Computed values

GGA-PBEsol gives one Mo adatom on surface-alloyed Cu(111) (top-layer atomic ratio Mo:Cu = 1:3) (remark: not checked against measurements; a lower route may have been missed; functionals disagree on its spin; the added element's arrangement is assumed) a ΔE_hop, easy direction of 0.725 eV.